Computed values

1. amorphous Ga-Zn oxide (Ga:Zn = 2:1), Ga atom (bonded to 4 O; 3.64 Å from the defect) at interstitial H (charge -1; as a hydroxyl; nearest metals Ga at 2.2 Å, Ga at 2.2 Å, Zn at 2.4 Å, Ga at 2.9 Å and Ga at 3.1 Å): DFT (r2SCAN) (remark: not checked against measurements; a learned potential made the glass; metals trap two of the electrons; without the cell's charged background, about 0.2 eV higher per unit of positive charge; with the core hole its sign may differ) initial-state Ga 1s core-level shift (CLS) from the mean Ga binding energy in the defect-free film -0.06 eV, initial-state Ga 1s core-level shift (CLS) from the same atom's binding energy in the pristine structure -0.21 eV
2. amorphous oxide of In and Ga in the atomic ratio 1:5, Ga atom (bonded to 4 O; 3.06 Å from the defect) at interstitial H (charge +1; as a hydroxyl; nearest metals Ga at 2.4 Å, Ga at 2.5 Å, Ga at 2.9 Å, In at 3.0 Å and Ga at 3.1 Å): DFT (r2SCAN) (remark: not checked against measurements; a learned potential made the glass; includes a lasting rearrangement of the glass; without the cell's charged background, about 0.2 eV higher per unit of positive charge; with the core hole its sign may differ) initial-state Ga 1s core-level shift (CLS) from the mean Ga binding energy in the defect-free film -0.10 eV, initial-state Ga 1s core-level shift (CLS) from the same atom's binding energy in the pristine structure -0.16 eV
3. non-crystalline Ga2O3, Ga atom (bonded to 4 O; to 5 O without the defect; 2.03 Å from the defect) at an O vacancy (charge +2; the missing O was bonded to 3 Ga; nearest metals Ga at 1.9 Å, Ga at 1.9 Å, Ga at 2.0 Å, Ga at 3.1 Å and Ga at 3.2 Å): DFT (r2SCAN) (remark: not checked against measurements; a learned potential made the glass; without the cell's charged background, about 0.2 eV higher per unit of positive charge; with the core hole its sign may differ) initial-state Ga 1s core-level shift (CLS) from the mean Ga binding energy in the defect-free film 0.30 eV, initial-state Ga 1s core-level shift (CLS) from the same atom's binding energy in the pristine structure 0.14 eV
4. a-InGaZnO (In:Ga:Zn = 1:2:1), Ga atom (bonded to 4 O; 3.30 Å from the defect) at an O vacancy holding two H (charge 0; as two H on metals; the missing O was bonded to 1 In, 1 Ga and 1 Zn; nearest metals Zn at 1.8 Å, Ga at 2.1 Å, In at 2.6 Å, Ga at 3.1 Å and Ga at 3.2 Å): DFT (r2SCAN) (remark: not checked against measurements; a learned potential made the glass; with the core hole its sign may differ) initial-state Ga 1s core-level shift (CLS) from the mean Ga binding energy in the defect-free film 0.12 eV, initial-state Ga 1s core-level shift (CLS) from the same atom's binding energy in the pristine structure -0.25 eV
5. amorphous In-Ga-Zn oxide (In:Ga:Zn = 3:1:1), Ga atom (neighbours O at 1.80, 1.82, 1.82 and 1.92 Å; nearest metal In at 2.95 Å), defect-free, quenched sample 7: DFT (r2SCAN) (remark: not checked against measurements; a learned potential made the glass) initial-state Ga 1s core-level shift (CLS) from the mean Ga binding energy in the defect-free film 0.18 eV
6. amorphous oxide of Ga and Zn in the atomic ratio 5:1, Ga atom (bonded to 5 O; 3.26 Å from the defect) at interstitial H (charge +1; as a hydroxyl; nearest metals Ga at 2.5 Å, Ga at 2.6 Å, Ga at 2.6 Å, Ga at 2.7 Å and Ga at 3.3 Å): DFT (r2SCAN) (remark: not checked against measurements; a learned potential made the glass; includes a lasting rearrangement of the glass; without the cell's charged background, about 0.2 eV higher per unit of positive charge; with the core hole its sign may differ) initial-state Ga 1s core-level shift (CLS) from the mean Ga binding energy in the defect-free film -0.49 eV, initial-state Ga 1s core-level shift (CLS) from the same atom's binding energy in the pristine structure 0.35 eV
7. amorphous oxide of In and Ga in the atomic ratio 1:2, Ga atom (bonded to 4 O; 2.70 Å from the defect) at interstitial H (charge +1; as a hydroxyl; nearest metals Ga at 2.5 Å, Ga at 2.7 Å, Ga at 2.7 Å, In at 2.7 Å and Ga at 3.3 Å): DFT (r2SCAN) (remark: not checked against measurements; a learned potential made the glass; without the cell's charged background, about 0.2 eV higher per unit of positive charge; with the core hole its sign may differ) initial-state Ga 1s core-level shift (CLS) from the mean Ga binding energy in the defect-free film 0.11 eV, initial-state Ga 1s core-level shift (CLS) from the same atom's binding energy in the pristine structure 0.05 eV
8. amorphous InGaZnO4 of low density (4.75 g/cm³), Ga atom (with a share of the trapped electrons; neighbours O at 1.82, 1.86 and 1.91 Å; nearest metal In at 2.63 Å; 1.71 Å from the defect) at an O vacancy (charge 0; the missing O was bonded to 2 In and 1 Ga; nearest metals In at 1.5 Å, Ga at 1.7 Å, Zn at 2.5 Å, In at 2.7 Å and Ga at 3.0 Å): DFT (r2SCAN) (remark: not checked against measurements; a learned potential made the glass; includes a lasting rearrangement of the glass; with the core hole its sign may differ) initial-state Ga 1s core-level shift (CLS) from the mean Ga binding energy in the defect-free film 0.20 eV, initial-state Ga 1s core-level shift (CLS) from the same atom's binding energy in the pristine structure 0.23 eV
9. a-InGaZnO (In:Ga:Zn = 3:2:1), Ga atom (bonded to 4 O; 3.06 Å from the defect) at interstitial H (charge -1; as H on metal; nearest metals Zn at 1.6 Å, In at 1.9 Å, In at 2.8 Å, Ga at 3.1 Å and In at 3.4 Å): DFT (r2SCAN) (remark: not checked against measurements; a learned potential made the glass; usually not the lowest form at this charge; includes a lasting rearrangement of the glass; without the cell's charged background, about 0.2 eV higher per unit of positive charge; with the core hole its sign may differ) initial-state Ga 1s core-level shift (CLS) from the mean Ga binding energy in the defect-free film -0.26 eV, initial-state Ga 1s core-level shift (CLS) from the same atom's binding energy in the pristine structure -0.21 eV
10. a-InGaZnO (In:Ga:Zn = 1:3:2), Ga atom (bonded to 4 O; 3.74 Å from the defect) at an O vacancy (charge +2; the missing O was bonded to 2 Ga and 1 Zn; nearest metals Ga at 1.9 Å, Zn at 2.1 Å, Ga at 2.6 Å, Ga at 3.2 Å and Zn at 3.3 Å): DFT (r2SCAN) (remark: not checked against measurements; a learned potential made the glass; without the cell's charged background, about 0.2 eV higher per unit of positive charge; with the core hole its sign may differ) initial-state Ga 1s core-level shift (CLS) from the mean Ga binding energy in the defect-free film 0.46 eV, initial-state Ga 1s core-level shift (CLS) from the same atom's binding energy in the pristine structure 0.37 eV
11. amorphous In-Ga-Zn oxide (In:Ga:Zn = 4:1:1), Ga atom (neighbours O at 1.82, 1.83, 1.85 and 1.88 Å; nearest metal In at 3.04 Å), defect-free, quenched sample 7: DFT (r2SCAN) (remark: not checked against measurements; a learned potential made the glass) initial-state Ga 1s core-level shift (CLS) from the mean Ga binding energy in the defect-free film -0.35 eV
12. a-InGaZnO (In:Ga:Zn = 1:4:1), Ga atom (bonded to 5 O; to 6 O without the defect; 3.35 Å from the defect) at interstitial H (charge -1; as a hydroxyl; nearest metals Ga at 2.4 Å, Ga at 2.5 Å, Ga at 2.6 Å, Ga at 3.0 Å and In at 3.1 Å): DFT (r2SCAN) (remark: not checked against measurements; a learned potential made the glass; metals trap two of the electrons, and in HSE06 such forms are almost never as stable as charge +1; without the cell's charged background, about 0.2 eV higher per unit of positive charge; with the core hole its sign may differ) initial-state Ga 1s core-level shift (CLS) from the mean Ga binding energy in the defect-free film 0.35 eV, initial-state Ga 1s core-level shift (CLS) from the same atom's binding energy in the pristine structure 0.36 eV
13. a-InGaZnO (In:Ga:Zn = 2:3:1), Ga atom (bonded to 4 O; 3.13 Å from the defect) at an O vacancy holding one H (charge +1; as H on metal; the missing O was bonded to 1 In, 2 Ga and 1 Zn; nearest metals Ga at 1.8 Å, Zn at 2.2 Å, In at 2.4 Å, Ga at 3.1 Å and Zn at 3.5 Å): DFT (r2SCAN) (remark: not checked against measurements; a learned potential made the glass; includes a lasting rearrangement of the glass; without the cell's charged background, about 0.2 eV higher per unit of positive charge; with the core hole its sign may differ) initial-state Ga 1s core-level shift (CLS) from the mean Ga binding energy in the defect-free film 0.43 eV, initial-state Ga 1s core-level shift (CLS) from the same atom's binding energy in the pristine structure 0.37 eV
14. amorphous oxide of In and Ga in the atomic ratio 3:1, Ga atom (neighbours O at 1.82, 1.82, 1.86 and 1.90 Å; nearest metal Ga at 3.17 Å), pristine, quenched model 7: DFT (r2SCAN) (remark: not checked against measurements; a learned potential made the glass) initial-state Ga 1s core-level shift (CLS) from the mean Ga binding energy in the defect-free film -0.41 eV
15. a-InGaZnO (In:Ga:Zn = 1:3:6), Ga atom (bonded to 4 O; 2.97 Å from the defect) at an O vacancy (charge +2; the missing O was bonded to 1 Ga and 3 Zn; nearest metals Zn at 2.0 Å, Zn at 2.0 Å, Ga at 2.2 Å, Zn at 2.8 Å and Ga at 3.0 Å): DFT (r2SCAN) (remark: not checked against measurements; a learned potential made the glass; includes a lasting rearrangement of the glass; without the cell's charged background, about 0.2 eV higher per unit of positive charge; with the core hole its sign may differ) initial-state Ga 1s core-level shift (CLS) from the mean Ga binding energy in the defect-free film -0.49 eV, initial-state Ga 1s core-level shift (CLS) from the same atom's binding energy in the pristine structure 0.11 eV
16. amorphous oxide of Ga and Zn in the atomic ratio 1:5, Ga atom (bonded to 4 O; to 5 O without the defect; 3.40 Å from the defect) at interstitial H (charge +1; as a hydroxyl; nearest metals Zn at 2.6 Å, Zn at 2.6 Å, Zn at 2.7 Å, Zn at 3.1 Å and Ga at 3.4 Å): DFT (r2SCAN) (remark: not checked against measurements; a learned potential made the glass; includes a lasting rearrangement of the glass; without the cell's charged background, about 0.2 eV higher per unit of positive charge; with the core hole its sign may differ) initial-state Ga 1s core-level shift (CLS) from the mean Ga binding energy in the defect-free film 0.32 eV, initial-state Ga 1s core-level shift (CLS) from the same atom's binding energy in the pristine structure 0.17 eV